First-principles data

1. Pu2Pt (Pnma, #62): r2SCAN net magnetization 3.97 Bohr magnetons per atom
2. CdC7H2O6·3H2O (P1, #1): r2SCAN 2p orbital population per O atom (occupied states) 4.8, VBM-referenced center of mass of the occupied O 2p partial DOS -3.29 eV
3. infinite-layer CaCuO2: r²SCAN shifted to the HSE06 gap n_∞ 2.47, electronic part of the relative permittivity (ε_el) 6.10, optical constant n at 589 nm 2.76, optical birefringence (λ → ∞) 0.758, birefringence at 589 nm 1.092, E_onset (direct absorption, α = 1/μm) 3.21 eV
4. lithium vanadium pyrophosphate (LiVP2O7) (P21, #4): r²SCAN+U modulus of elasticity in shear 49.0 GPa, Young's modulus 119 GPa, transverse contraction ratio 0.21, crystallographic density D_x 2.96 g cm⁻³, bulk modulus (K) 62.5 GPa, universal elastic anisotropy index 0.90
5. Ba4Ir3O10 (Cmce, #64): r2SCAN α_s (opaque sample) 75 %, luminous transmittance T_lum for a 10 nm thin film 89 %, width of the hyperbolic region 0.14 eV, average interband ε₂ between 800 and 2500 nm 8.4
6. ordered Ge0.5Si0.5S2 (I-4, #82): r2SCAN ab-plane effective electron mass 1.6 m_0, electron effective mass along [001] 0.62 m_0
7. RuCu2Al3 (P4/mmm, #123): r2SCAN real part of the relative permittivity at 633 nm -2.6, imaginary relative permittivity (2nk) at 633 nm 18
8. Ta2NbBe9 (R-3m, #166): r2SCAN average QTAIM atomic volume of Ta 17.1 Å^3, average QTAIM atomic volume of Nb 15.9 Å^3, average QTAIM atomic volume of Be 8.4 Å^3
9. Mg4RuPtGe2 (P-6m2, #187): r2SCAN 4d orbital population per Ru atom (occupied states) 7.9, band center ε_4d − E_F of occupied Ru states -1.90 eV, 5d orbital population per Pt atom (occupied states) 9.2, band center ε_5d − E_F of occupied Pt states -4.16 eV, 4s orbital population per Ge atom (occupied states) 1.6, band center ε_4s − E_F of occupied Ge states -9.14 eV
10. PtAu4 (Cmmm, #65): r2SCAN average Bader charge of Pt -0.08 e, average Bader charge of Au 0.02 e
11. Cs2NaNdI6 (Fm-3m, #225): HSE06 (remark: 4f levels left out) calculated smallest valence-to-conduction band separation at the same k-point 4.03 eV, calculated band gap including spin-orbit coupling 3.79 eV, calculated minimum direct band gap with spin-orbit coupling 3.79 eV
12. Zr5Si2Sb2 (Cmce, #64): r2SCAN average Bader charge of Zr 1.30 e, average Bader charge of Si -1.71 e, average Bader charge of Sb -1.54 e
13. AuSH (Aem2): r²SCAN+rVV10 average Bader charge of Au 0.13 e, average Bader charge of H 0.08 e, average Bader charge of S -0.21 e
14. CuCoMn4S8 (F-43m, #216): r2SCAN formation enthalpy -0.81 eV/atom
15. BaRhZn (P-6m2, #187): r2SCAN average Bader charge of Ba 1.21 e, average Bader charge of Rh -1.08 e, average Bader charge of Zn -0.13 e
16. C20H22Cl2N2O6PdS2 (P-1, #2): r²SCAN+rVV10 shifted to the HSE06 gap principal index of refraction at λ = 589 nm with vibration direction 33° from c 1.69, principal refractive index at 589 nm (14° from b) 2.00, refractive index for 589 nm light polarised at an angle of 45° to the a-axis 2.06
17. FrTi3F9 (C2/m): r²SCAN+U ρλ figure of merit along the worst transport axis 948 ×10⁻¹⁶ Ω m², spin polarization of the current 100 %
18. Sr3Au4Si2 (C2/m, #12): r2SCAN formation enthalpy -0.73 eV/atom
19. Ra2SiPo2S2 (P21/m, #11): r²SCAN+rVV10 formation enthalpy -1.45 eV/atom
20. InGa2N3 (Cmc21, #36): r²SCAN + SOC r2SCAN E_g w/ SOC 1.39 eV
21. HfNb5Mo6 (Immm, #71): r2SCAN density of states at the Fermi energy 0.71 per eV per atom
22. Gd2MgCrO6 (P-1, #2): r²SCAN+U average Bader charge of Gd 2.15 e, average Bader charge of Mg 1.75 e, average Bader charge of Cr 2.08 e, average Bader charge of O -1.36 e
23. Sc4Rh2Ga (R-3m, #166): r2SCAN 4p orbital population per Ga atom (occupied states) 2.8, band center ε_4p − E_F of occupied Ga states -2.37 eV
24. PdAlTe2 (R3m, #160): r²SCAN+rVV10 ε_2^inter(0.5 eV) 18, ε_2^inter(0.75 eV) 35, ε_2^inter(1 eV) 9.3, ε_2^inter(1.25 eV) 8.2, ε_2^inter(1.5 eV) 6.4, ε_2^inter(2 eV) 5.2
25. Rb2UPuSe4 (P2/m, #10): r²SCAN+rVV10 4p orbital population per Rb atom (occupied states) 6.0, band center ε_4p − E_F of occupied Rb states -12.35 eV, 6d orbital population per U atom (occupied states) 2.0, 5f orbital population per U atom (occupied states) 3.1, band center ε_5f − E_F of occupied U states -0.72 eV, 6d orbital population per Pu atom (occupied states) 1.9
26. BeSiO3 (Ibam, #72): r²SCAN + SOC spin-orbit-induced spin splitting in the valence band 0.00 meV, valence-band spin-splitting strength α_v 0.00 eV Å, conduction-band spin splitting 0.00 meV, CB spin-splitting coefficient α 0.00 eV Å
27. VWCr3 (Cmcm, #63): r2SCAN intraband plasma frequency 4.03 eV, square root of the mean-square Fermi velocity 4.64 ×10⁵ m/s, ρλ 14.9 ×10⁻¹⁶ Ω m², plasma frequency along the direction where it is lowest 2.72 eV, maximum Drude plasma frequency 4.55 eV, resistivity scaling figure of merit ρλ for the best axis 11.9 ×10⁻¹⁶ Ω m²
28. RbRhF4 (I4/mcm, #140): r²SCAN shifted to the HSE06 gap refractive index at 589 nm (E ⊥ c) 1.84, index of refraction for c-polarized light (589 nm) 1.67
29. iron(III) tantalate (FeTaO4) (C2/m, #12): r²SCAN+U average QTAIM atomic volume of Fe 7.8 Å^3, average QTAIM atomic volume of Ta 9.5 Å^3, average QTAIM atomic volume of O 14.5 Å^3
30. Sc2Co2Ge (Immm, #71): r2SCAN absolute value of the nuclear quadrupole coupling constant of cobalt 15.4 MHz, max. NQR freq. (Co) 3.26 MHz, germanium electric field gradient (V_zz) -8.55 ×10²¹ V/m², asymmetry parameter η of the Ge EFG tensor 0.99, absolute value of the nuclear quadrupole coupling constant of germanium 40.5 MHz, max. NQR freq. (Ge) 6.19 MHz
31. Na2CaCuBr5 (Cmc21, #36): r2SCAN bandgap (r2SCAN, SOC not included) 2.59 eV
32. mooihoekite Cu9Fe9S16: r2SCAN 3d orbital population per Cu atom (occupied states) 9.7, band center ε_3d − E_F of occupied Cu states -2.57 eV, 3d orbital population per Fe atom (occupied states) 6.4, band center ε_3d − E_F of occupied Fe states -3.87 eV, 3p orbital population per S atom (occupied states) 4.9, band center ε_3p − E_F of occupied S states -4.53 eV